Calculated properties

| crystal | symmetry | system | functional | remark | result | measured |
|---|---|---|---|---|---|---|
| CrMn<sub>2</sub>SnC | P4/mmm | - | DFT (r2SCAN) | - | volume 13.7 Å³/atom | - |
| MgFe<sub>2</sub>Ge<sub>2</sub> | I4/mmm | - | DFT (r2SCAN) | - | magnetic moment 0.90 μB/atom | - |
| LiCuSb | F-43m | (331) surface | DFT (r2SCAN) | - | surface energy 0.81 J/m2 | - |
| 10^19.82 cm⁻³ B-doped silicon grown at a temperature of 1200 °C | - | - | HSE (25% exact exchange in Si, 33% in Ge) defect energies with mass action | - | log10 of the holes per cm³ 19.82; supersaturation 0.0735 eV | - |
| AlN/GaN gated with HfN (strain = +0%, barrier thickness = 11 ML, In in channel layer no. 2) | - | - | Our DFT code (LDA) | planes in order from the GaN | sheet density 52.5 10¹²/cm²; least buckling of a nitride plane 0.53 Å; depth of the electron gas 3.28 Å; subband splitting 0.917 eV | - |
| SrNbB<sub>4</sub> | P6/mmm | - | DFT (PBE) | - | density 5.52 g/cm³; energy above competing phases 155 meV/atom; cohesive energy 5.99 eV/atom; states at Fermi level 0.31 per eV per atom | - |
| Ni<sub>5</sub>Al<sub>4</sub>As | P4/mmm | - | PET-MAD, harmonic (on a structure that the potential relaxed and DFT didn't) | - | lowest optical phonon at Γ (negative if imaginary) by a learned potential 51 cm⁻¹; highest phonon at Γ without the LO shift by a learned potential 371 cm⁻¹; lowest phonon among the waves that double the cell (negative if imaginary) by a learned potential 30 cm⁻¹; most imaginary phonon (negative, or 0 if there is none) by a learned potential 0 cm⁻¹; top of the phonon spectrum by a learned potential 371 cm⁻¹; mean phonon frequency by a learned potential 203 cm⁻¹ | - |
| C-face 3C-SiC(111) terminated with 2/3 ML CN and 1/3 ML CCH under −1% strain | - | - | Our DFT code (r2SCAN) | - | ionisation potential 8.81 eV; electron affinity 7.16 eV | - |
| ordered Ga<sub>0.8</sub>Al<sub>0.2</sub>As | Cmc2<sub>1</sub> | - | hybrid DFT (HSE06) | - | calculated band gap 1.75 eV | Ga0.8Al0.2As (alloy, F-43m): band gap 1.7 eV (film, host layers of quantum well solar cell) |
| LaPd<sub>3</sub>H | Pm-3m | - | r2SCAN+rVV10 | - | magnetic moment 0.00 μB/atom | - |
| Cu<sub>4</sub>TeI<sub>2</sub> | R3m | nonmagnetic calculation | HSE06+D3 | - | formation energy -0.18 eV/atom | - |
| L12 Pd<sub>3</sub>Sn | - | - | DFT (r2SCAN) | - | formation energy -0.50 eV/atom | - |
| ScSiS3 | R-3 | - | DFT (r2SCAN) | - | formation energy -1.39 eV/atom | - |
| Al<sub>2</sub>O<sub>2</sub>Te | Cmmm | - | hybrid DFT (HSE06) | - | calculated band gap 1.39 eV | - |
| AcNi<sub>2</sub> | P6/mmm | - | DFT (PBE) | - | largest atomic moment 0.11 μB; magnetisation 0.04 T; size of the spin polarisation at Fermi level 17 %; lead of parallel spins over the best other order 0.0 meV per magnetic atom | - |
| BaSr2TiO5 | P4/mmm | - | DFT (PBEsol) | - | formation energy -3.02 eV/atom | - |
| 1.4-micron-thick Al<sub>2</sub>Ga<sub>2</sub>As<sub>3</sub>P with 1E15/cm³ doping | - | - | diode avalanche simulation with ionisation coefficients from HSE06-matched PBE bands and PBE phonons | - | breakdown voltage 61.2 V | - |
| ilmenite-type LiTaO3 | R-3 | - | DFT (r2SCAN) | - | density 7.01 g/cm³; energy above competing phases 53 meV/atom; cohesive energy 6.50 eV/atom | LiTaO3 (trigonal (3m), R3c): density 7.46 g/cm³ (single crystal) |
| CoZnGe | P4/nmm | - | DFT (r2SCAN) | - | volume 13.7 Å³/atom | - |
| L12 Pt3Zn | Pm-3m | (111) surface | DFT (r2SCAN) | - | surface energy 1.55 J/m2 | - |
| La<sub>2</sub>IrAu(110) | Fm-3m | - | r2SCAN+rVV10 | - | surface energy 0.93 J/m2 | - |
| GaInAs<sub>2</sub> strained by +0.5% and capped with AlGa<sub>3</sub>As<sub>2</sub>Sb<sub>2</sub>, cation layer first | - | - | DFT (PBEsol) | - | size of the barrier's strain 0.157 % | - |
| La/MgS(1 ML)/GaP(110) | - | - | Our DFT code (r2SCAN) | - | electron barrier 1.63 eV | - |
| WGe<sub>2</sub> | I4/mmm | - | r2SCAN+rVV10 | - | volume 14.9 Å³/atom | - |
| SnEt3(NEt2), 300 °C | - | - | B3LYP-D3(BJ) saddle energies with OrbMol vibrations in transition-state theory | - | log10 of the selectivity for oxide 7.90 | - |
| 20 µm of hexagonal (2H) carbon with a dopant density of 4×10¹⁵ cm⁻³ | - | - | Quantum ESPRESSO (PBE) | an upper limit | log10 of the tunnelling current at breakdown -20 A/cm² | - |
| Rb<sub>3</sub>Cd<sub>2</sub>Br<sub>2</sub>F<sub>5</sub> | I4/mmm | - | DFT (PBEsol) | - | calculated band gap 3.00 eV | - |
| fourfold vacancy beside two Y in polar HfO2 at Δμ(O) = −3 eV | - | - | VASP (PBEsol, Makov-Payne) | - | depth of the first electron 1.47 eV; optical depth of the first electron 2.53 eV; correlation energy U 0.546 eV | - |
| crystal of Cu<sub>2</sub>O grown at anion share 1 and a temperature of 630 °C, with lithium doping of 10^17 per cm³ | - | - | VASP (PBEsol with hybrid band edges) | - | log10 of the compensating charge per cm³ 18.3; supersaturation -0.601 eV | - |
| Dy3Cu4Ge4 | Immm | (121) surface | DFT (r2SCAN) | - | surface energy 1.30 J/m2 | - |
| YMgNi | Cmcm | (010) surface, no spin | DFT (PBE) | - | surface energy 0.73 J/m2 | - |
| LaYCu4 | P6/mmm | - | DFT (r2SCAN) | - | density 6.87 g/cm³; energy above competing phases 7 meV/atom; cohesive energy 4.15 eV/atom; states at Fermi level 0.55 per eV per atom | - |